CCSD(T)//ωB97X-D3(BJ) run on gaseous BMe(OtBu), name: (tert-butoxo)(methyl)boron (remark: not checked against measurements) finished: ionization energy without geometry relaxation = 6.93 eV, adiabatic IP = 5.29 eV, adiabatic electron affinity = 0.19 eV, vertical photodetachment energy of the anion = 0.46 eV
PBE0-D3(BJ) on r2SCAN+rVV10 geometries run on Y2O3 (amorphous), reaction Y-O + HF → Y-F + H-O of one molecule with one Y-O bond, one representative scissile bond (2.19 Å), attacked Y centre bound to 6 O, leaving-group O bound to 4 Y at 107°, 110° and 133° to the scissile bond (remark: the same calculation in r2SCAN+rVV10 missed its lab check on reaction energies; a learned potential made the glass; other bonds change too; the search is unsure in glasses with a metal; the molecule falls apart with no barrier; the attacked bond doesn't fully break) finished: Δ_rE relative to the infinitely separated molecule and glass, negative if exoergic = -1.18 eV
RPBE//rev-vdW-DF2 run on decomposition step of surface-bound cyclic C(CHC)CHCCHCHCH to cyclic C(CHC)CCCHCHCH plus adsorbed H on Ru(0001) (remark: not checked against measurements) finished: energy change of the surface reaction, each species adsorbed on its own = -0.21 eV
LAK ΔSCF on r2SCAN geometries run on amorphous In-Ga-Zn oxide (In:Ga:Zn = 4:1:1), In atom (neighbours O at 2.03, 2.06, 2.11, 2.18 and 2.28 Å; nearest metal Ga at 3.30 Å; 2.76 Å from the defect) at interstitial H (charge +1; as a hydroxyl; nearest metals In at 2.7 Å, Ga at 2.7 Å, In at 2.7 Å, In at 2.8 Å and In at 2.9 Å) (remark: not checked against measurements; a learned potential made the glass; without the cell's charged background, about 0.2 eV higher per unit of positive charge) finished: E_B(In 3d) − ⟨E_B(In 3d, defect-free film)⟩ = 0.51 eV
HSE06 (relaxed in HSE06) run on V_O–H complex with a single H in low-density a-InGaZnO4 (density 5.53 g/cm³), averaged over sites, E_F = CBM, ½O2 and ½H2 references (remark: a learned potential made the glass; not checked against measurements; some of its traps are shallow in r2SCAN, and may ionise in a larger cell) finished: formation energy of the defect in the -1 charge state = 3.97 eV
ωB97M-V//ωB97X-D3(BJ) run on dissociative electron attachment to gas-phase RhF(OH) yielding Rh(OH)⁻ + F (remark: not checked against measurements; a ground state's spin is unsure; spin-contaminated) finished: thermochemical threshold E_th(0 K) = 3.38 eV
PBEsol on HSE06 geometries run on alpha-quartz SiO2 in P3221, F on O's site next to a vacancy of Si, charge 0, spin 1/2, about C1 symmetry, nucleus: Si with 4 O at 1.61 to 1.62 Å, 3.29 Å from the atom with the most spin finished: Voronoi atomic spin population ρ = 0.001 electrons
r2SCAN meta-GGA run on Mo (molybdenum) in Im-3m, interstitial Cl finished: defect relaxation volume (216-site supercell) = 20.5 Å^3, shortest defect–Mo distance = 2.18 Å, Bader charge of the Cl defect atom = -0.99 e
r2SCAN meta-GGA run on Cu_Al substitution at the (101)[010] STGB in θ-CuAl2, solute coverage of 1.08 nm⁻² (remark: a lower structure of the clean boundary exists) finished: shortest Cu–Cu interatomic distance = 2.48 Å, smallest distance between an copper atom and any aluminum atom = 2.48 Å, grain boundary expansion relative to the clean boundary, measured along the boundary normal = -0.04 Å
r2SCAN+rVV10 run on Ni single atom on free-standing 1L h-BN with a four-atom vacancy cluster (one N plus three neighbours) terminated by 6 H, one per rim atom, transition state for permeation through the layer finished: shortest Ni–B distance d_min = 2.30 Å, deformation energy, E_def, of the 2D sheet = 0.81 eV
r2SCAN meta-GGA run on amorphous In-Ga-Zn oxide (In:Ga:Zn = 1:3:2), O atom (bonded to 2 Ga and 1 Zn; 3.94 Å from the defect) at interstitial H (charge +1; as a hydroxyl; nearest metals Ga at 2.3 Å, Zn at 2.4 Å, Ga at 3.3 Å, Zn at 3.3 Å and Zn at 3.4 Å) (remark: such values missed their lab check; a learned potential made the glass) finished: C_Q (e²qQ/h) of ¹⁷O = 5.58 MHz, EFG asymmetry parameter η = 0.65
r2SCAN-D4//ωB97X-D3(BJ) run on gaseous Al(AsH3)⁻, triplet, anion of: (arsine)aluminium (remark: the singlet is spin-contaminated, so the true gap is probably about twice this) finished: relative electronic energy of the singlet (triplet = 0) = 0.10 eV
transition-state theory on r2SCAN+rVV10 run on silicon-rich amorphous SiN:H network in which H makes up 13% of the atoms (Si52N56H16 cell), reaction Si-N + H2O → Si-OH + H-N of one molecule with one Si-N bond, at one 1.81 Å bond picked for a low product, with the attacked Si bonded to 1 H, 2 N and 1 Si, and the leaving N to 3 Si at angles of 107° and 133° to the bond (remark: not checked against measurements; the glass is a bond-switching model; no tunnelling or back reaction) finished: log10(A/s⁻¹) at 25 °C (ZPE term included in A) = 12.8, log10 of the reaction rate constant k in s⁻¹ at 400 °C, starting from the molecular precursor state beside the bond = 4.3, log10(A/s⁻¹) at 400 °C (ZPE term included in A) = 11.8, log10 of the reaction rate constant k in s⁻¹ at 900 °C, starting from the molecular precursor state beside the bond = 7.2, log10(A/s⁻¹) at 900 °C (ZPE term included in A) = 11.5
ωB97X-D3(BJ) run on gaseous Rh(N2)⁻, singlet, anion of: (dinitrogen)rhodium finished: zero-point energy correction = 0.202 eV
r2SCAN+rVV10 on rescaled rev-vdW-DF2 geometries run on Sb in place of one Si atom in the top plane of the Si-terminated PtSi(011) surface, axes b < a < c (remark: the same calculation in rev-vdW-DF2 missed its lab check on pure metals) finished: E_subst for Sb replacing Si, with μ(Sb) = E(SbH3, gas) − (3/2)E(H2, gas) and μ(Si) = E(solid Si) per atom = -2.07 eV, energy change on moving the impurity to this site from an equivalent site 5.1 Å below the surface = -2.33 eV
harmonic transition-state theory on r2SCAN+rVV10//rev-vdW-DF2 run on the reaction SiF3I* → SiF3* + I* on Si-terminated C54-TiSi2(111) (remark: the same calculation in rev-vdW-DF2 missed its lab check on barriers) finished: log10 k_fwd (s⁻¹) at 200 °C = 9.0, log10 k_fwd (s⁻¹) at 300 °C = 9.6, log10 k_fwd (s⁻¹) at 400 °C = 10.0, lg(k_rev/s⁻¹) at 300 °C, site-normalised, unit coverages = 1.5, log10 of the reactive sticking coefficient at 300 °C = -4.0
r2SCAN meta-GGA run on monoclinic zirconium oxide, defect pair of Ge incorporated on the Zr sublattice and interstitial F, minimum-energy configuration at every charge state (remark: not checked against measurements) finished: defect relaxation volume in charge state -3 at E_F = E_VBM = 18.2 Å^3, relaxation volume ΔV_rel of the -3 charge state, Fermi energy at the conduction band edge = 17.8 Å^3, change in formation energy per unit tensile biaxial strain in the (001) plane for charge state -3 with the Fermi level at the valence band maximum = -153 meV/%, rate of change of formation energy with axial tensile strain, stress applied along [100] only, charge -3, electron chemical potential at the valence band maximum = -174 meV/%
rev-vdW-DF2 run on Ni(CO)2 adsorbed on Ni/Si-terminated NiSi(010) (axes b < a < c) finished: net adsorbate charge (Bader partitioning of the electron density) = -0.32 e, work function change upon adsorption at one adsorbate per 1.16 nm² = 0.18 eV, wavenumber of the stiffest harmonic adsorbate mode = 2031 cm^-1
r2SCAN+rVV10 run on freestanding HfO2 membrane with (111) faces and 5 cation layers, derived from the monoclinic P21/c polymorph, p(2×1) cell, clean slab (remark: not checked against measurements; the k-mesh can miss a band edge) finished: ionisation energy (mean of both faces) = 7.18 eV, depth of the conduction band minimum below the vacuum level, averaged over both faces = 2.63 eV, calculated bandgap (counting any surface states) = 4.55 eV
rev-vdW-DF2//r2SCAN+rVV10 run on fluorinated wurtzite ZnO(0001), with 5.6 bridging F per nm², after replacing 3.7 O per nm² by 2 F each, reaction O(surface) + F2(g) → 2 F(surface) + 1/2 O2(g), 1.08 nm² cell (remark: not checked against measurements; the polar slab has an unscreened field) finished: ΔE_r averaged over coverage from 0 to this value = -4.45 eV
optB88-vdW//r2SCAN+rVV10 run on a-Si3N4 slab terminated by NH2 (4.3 nm⁻²) and NH (4.3 nm⁻²), bis(ethylcyclopentadienyl)ruthenium adsorbed on a full inhibitor layer of trichloro(propyl)silane (bound by Si(nPr)Cl3 + H* → SiC3H7Cl2* + HCl; 2.6 per nm²), lateral cell area: 1.16 nm² (remark: not checked against measurements; one patch of a glass that a learned potential made; the slab has a lower form) finished: non-dissociative adsorption energy (negative if bound) = -1.18 eV
r2SCAN-D4//ωB97X-D3(BJ) run on process RhCl(NH2)(g) + e⁻ → Rh(NH2)(g) + Cl⁺(g) + 2e⁻ (remark: not checked against measurements; a ground state's spin is unsure) finished: thermochemical threshold E_th(0 K) = 16.62 eV
DLPNO-CCSD(T)/CBS//B3LYP-D4 plus ωB97M-V/SMD solvation run on aqueous-phase Si–H scission of SiH3-H by HF, 3 additional explicit water molecules, 1 M etchant, associative mechanism (remark: this method missed its lab check; the change with temperature is unreliable) finished: log10 of the per-bond transition state theory rate in s⁻¹ at 80 °C in 1 M etchant = -2.6
r2SCAN+rVV10 run on Si(110) surface with all other sites capped by H, band of the symmetric As-H stretch of AsH2 bonded to Si (mixed with the Si-H stretch of SiH bonded to three Si; one mode per cell) at the reacting site after the step AsH3(g) → AsH2* + H* (at two bonded surface atoms (bare Si and bare Si)), lateral cell size 1.3 nm² (remark: not checked against measurements; this method's intensities are noisy on Si and Ge, and weak ones by twofold or more; the product may have lower forms) finished: IR intensity per cell with the field normal to the surface = 2.9 km/mol
DFT (PBEsol) run on perovskite polymorph of LaLuO3, relaxed to zero stress, Pnma symmetry, referred to the pseudocubic cell with a ≤ b ≤ c (remark: the same calculation in r2SCAN+rVV10 missed its lab check) finished: polar soft-mode frequency ω_SM along a = 127 cm^-1, soft-mode frequency along the b axis = 127 cm^-1, wavenumber of the soft transverse optical phonon polarised along c = 85 cm^-1, ratio of the soft-mode dielectric strength to the ionic permittivity along a = 0.21, fraction of the b-axis ionic permittivity due to the soft mode = 0.21, ratio of the soft-mode dielectric strength to the ionic permittivity along c = 0.44
r2SCAN-D4//ωB97X-D3(BJ) run on the gas-phase dissociative ionization e⁻ + GeCl(NMe2)2 → Ge(NMe2)2⁺ + Cl + 2 e⁻ (remark: not checked against measurements) finished: thermochemical threshold E_th(0 K) = 9.54 eV
r2SCAN with half a core hole run on amorphous oxide with a metal composition of In:Ga:Zn = 2:2:1, O atom (neighbours Ga at 1.86 Å (which has 5 O), Ga at 1.88 Å (4 O), Zn at 2.13 Å (5 O)), quenched, defect-free, sample ID 2, 1 eV broadening applied, energy calibrant: measured ZnO peak (remark: not checked against measurements; a learned potential made the glass) finished: cross section at the 1st of 3 maxima in the O K-edge NEXAFS spectrum = 1.28 Mb, O K-edge XANES peak height (absolute cross section, 2nd of 3 peaks) = 1.17 Mb, σ_abs at the 3rd of 3 O K-edge peaks = 0.47 Mb
r2SCAN molecular dynamics run on Al2O3 (aluminium oxide), O PKA, corundum-type, single 35.7 eV recoil event in a cell of 190 atoms at 0 K, primary knock-on atom bonded to 4 Al, launched ~3° off [0001] and 49° off the vector to a bonded neighbour, aimed to miss the O atom 4.3 Å ahead by 0.3 Å finished: potential energy relative to the perfect crystal at 28.11 fs = 22.38 eV, potential energy relative to the perfect crystal at 41.17 fs = 25.81 eV, potential energy relative to the perfect crystal at 63.27 fs = 24.27 eV, potential energy relative to the perfect crystal at 94.27 fs = 22.37 eV, potential energy relative to the perfect crystal at 141.71 fs = 20.79 eV, potential energy relative to the perfect crystal at 209.09 fs = 19.27 eV
r2SCAN meta-GGA run on La_i in a-SiN:H ([H] = 20 at.%), charge q = +1, E_F − E_VBM = E_g/2, mean of the per-cell minimum-energy sites (remark: not checked against measurements; the glass is a bond-switching model; the guest binds to a flaw of the glass in some cells) finished: incorporation energy with respect to bulk La = -3.17 eV, solution energy relative to a free La atom = -7.10 eV
r2SCAN+rVV10 run on clean W(110), reaction Ru(EtCp)2 → Ru(EtCp)* + EtCp* (Ru(EtCp)2 = bis(ethylcyclopentadienyl)ruthenium) at a full inhibitor layer of butanethiol (bound by BuSH → C4H9* + S* + ½ H2; 2.7 per nm²), lateral cell area: 1.48 nm² (remark: not checked against measurements; a structure isn't fully relaxed; from a constrained structure, not a true saddle; the inhibitors move aside, over an unknown barrier) finished: energy of the transition state with respect to the separated reactants = 3.56 eV, reaction barrier from the adsorbed state = 4.48 eV, E_TS(inhibited) − E_TS(uninhibited), each at its best site = 6.97 eV
r2SCAN meta-GGA run on interstitial O in amorphous In2O3, charge 0, as a peroxide ion, with O bonded to In at 2.16 Å, In at 2.22 Å, and O bonded to In at 2.11 Å, In at 2.33 Å, In at 2.53 Å (remark: a learned potential made the glass) finished: length of the O-O bond = 1.509 Å, ω_max of the defect (harmonic, host fixed) = 839 cm^-1, average Bader effective charge of the O in question = -0.71 e
HISS run on interstitial H near the interface of amorphous SiO2 on amorphous InGaZnO4 (model 2), 2.0 Å from interface 2 in a-SiO2, bonded to 1 O for q = +1 and to 1 Ga + 1 In for q = -1 (remark: one site in one model; shallow levels aren't counted) finished: q for E_VBM ≤ E_F ≤ E_CBM in a-InGaZnO4 = 1 e